First-principles data

compound, symmetry, method, interband ε2 averaged over 800–2500 nm
TiRuPt, Cm, r²SCAN, 43
hexagonal ScAu5, P-62m, r²SCAN, 26